monoclinic HfO2 [P21/c, No. 14], substitutional Os on the Hf site, charge -3, spin 1/2, about C1 symmetry, nucleus: Os with 4 O at 1.97 to 2.09 Å and 1 Hf at 2.62 Å, part of the defect and with the most spin | DD-PBE0 on HSE06 geometries (remark: transition-metal guests' couplings missed their lab check; this charge is never the stable one; much of the isotropic part may be the PAW potential's error; the PAW potential made test molecules' isotropic parts too large; the orbital term is left out, and may be large; the isotropic part lacks core polarization) | isotropic hyperfine interaction constant for the osmium-189 nucleus: -318 MHz
sapphire (Al2O3), substitutional Os on the Al site, charge -2, spin 1/2, about C1 symmetry, nucleus: Os with 6 O at 2.08 to 2.39 Å, part of the defect and with the most spin | DD-PBE0 on HSE06 geometries (remark: transition-metal guests' couplings missed their lab check; this charge is never the stable one; much of the isotropic part may be the PAW potential's error; the PAW potential made test molecules' isotropic parts too large; the orbital term is left out, and may be large; the isotropic part lacks core polarization) | isotropic hyperfine interaction constant for the osmium-189 nucleus: 733 MHz